At the r²SCAN level, W at the C position (WC) in Si2CN4 (No. 41) shows a r_min(W–N), charge state q = -1 of 1.78 Å, an off-center displacement of W (charge state -1) of 1.23 Å, a r_min(W–N), charge state q = -2 of 1.78 Å, an off-center displacement of W (charge state -2) of 1.30 Å, a r_min(W–N), charge state q = -3 of 1.79 Å and an off-center displacement of W (charge state -3) of 1.27 Å.